Computed values

CdPbSeTe (space group Pmm2) by GGA-PBE → lowest optical-branch frequency at the BZ center (negative for an imaginary mode) 30.26 cm⁻¹, ⟨ε∞⟩ 8.334, mean long-wavelength refractive index 2.887
SnO2 (space group P42/nmc), at 2 GPa by GGA-PBE → lowest optical-branch frequency at the BZ center (negative for an imaginary mode) 11.62 cm⁻¹
ordered Ge0.25Si0.75 (space group Pmc21), applied [001]–[100] shear of +4.5% by r2SCAN meta-GGA → lowest optical-branch frequency at the BZ center (negative for an imaginary mode) 79.03 cm⁻¹
L11 CuNi (space group R-3m), P = 3 GPa by MACE-MPA-0 (machine-learned potential) → lowest optical-branch frequency at the BZ center (negative for an imaginary mode) 123.9 cm⁻¹
B20 CoGe (space group P213) by SevenNet-0 (machine-learned potential) → lowest optical-branch frequency at the BZ center (negative for an imaginary mode) 100.9 cm⁻¹
PtZrS4, sheet, in-plane uniaxial ε = -1%, ⊥ shortest lattice translation by SevenNet-0 (machine-learned potential) → lowest optical-branch frequency at the BZ center (negative for an imaginary mode) 41.15 cm⁻¹
ordered SnS0.5Se0.5, sheet, uniaxial strain of +1.2% parallel to the shortest primitive vector by GGA-PBE → lowest optical-branch frequency at the BZ center (negative for an imaginary mode) -78.66 cm⁻¹
Ga2InNAs2 (space group P3m1) by GGA-PBE → lowest optical-branch frequency at the BZ center (negative for an imaginary mode) 43.49 cm⁻¹
AgNaO2 (space group C2/m), applied [010]–[100] shear of +4.5% by GGA-PBEsol → lowest optical-branch frequency at the BZ center (negative for an imaginary mode) 127.9 cm⁻¹
AuAgSr2Sb2 (space group P-6m2) by PET-OMat-S (machine-learned potential) → lowest optical-branch frequency at the BZ center (negative for an imaginary mode) 28.20 cm⁻¹
vacancy-ordered double perovskite Cs2TeCl6, biaxial ε∥ = +2%, (001) plane by GGA-PBEsol → lowest optical-branch frequency at the BZ center (negative for an imaginary mode) 31.81 cm⁻¹, ⟨ε∞⟩ 3.313, mean long-wavelength refractive index 1.820, signed birefringence (nε − nω) 0.001
CuNiCo2 (space group Imm2) by MACE-MPA-0 (machine-learned potential) → lowest optical-branch frequency at the BZ center (negative for an imaginary mode) 131.2 cm⁻¹
Co2IrTa (space group P4/mmm) by GGA-PBEsol → lowest optical-branch frequency at the BZ center (negative for an imaginary mode) 127.7 cm⁻¹
ordered Si0.5Ge0.5 (space group P3m1) by PET-OMAD-S (machine-learned potential) → lowest optical-branch frequency at the BZ center (negative for an imaginary mode) 58.95 cm⁻¹
CrMnC2O6 (space group R-3) by PET-OMat-S (machine-learned potential) → lowest optical-branch frequency at the BZ center (negative for an imaginary mode) -210.5 cm⁻¹
InGaAsP (space group Pmm2) by GGA-PBE → lowest optical-branch frequency at the BZ center (negative for an imaginary mode) 67.32 cm⁻¹
ordered Mg0.25Zn0.75O (space group Pmm2), -3% (001) biaxial strain, out-of-plane dimension fixed by rigid-ion Morse (force field) → lowest optical-branch frequency at the BZ center (negative for an imaginary mode) 77.76 cm⁻¹
Li2SbVO6 (space group R-3), at the lattice parameters of Li2SbNbO6 by vdW-DF-C09 → lowest optical-branch frequency at the BZ center (negative for an imaginary mode) 66.82 cm⁻¹
BiSc2F9 (space group Cmmm) by GGA-PBEsol → lowest optical-branch frequency at the BZ center (negative for an imaginary mode) -152.1 cm⁻¹, ⟨ε∞⟩ 2.405, mean long-wavelength refractive index 1.551
InI, sheet, +0.5% uniaxial strain in its plane, at right angles to a shortest lattice vector by PET-OMAD-S (machine-learned potential) → lowest optical-branch frequency at the BZ center (negative for an imaginary mode) 24.47 cm⁻¹
SnGeO4 (space group Cmmm) by GGA-PBE → lowest optical-branch frequency at the BZ center (negative for an imaginary mode) 120.6 cm⁻¹
Sc2PBr (space group P4/mmm), P = 4 GPa by GGA-PBEsol → lowest optical-branch frequency at the BZ center (negative for an imaginary mode) 97.18 cm⁻¹
rutile HfO2, biaxial ε∥ = +3%, (001) plane by DFT-LDA → lowest optical-branch frequency at the BZ center (negative for an imaginary mode) 98.12 cm⁻¹
Ni7Hf4Ge6 (space group Im-3m) by PET-OMat-S (machine-learned potential) → lowest optical-branch frequency at the BZ center (negative for an imaginary mode) 35.06 cm⁻¹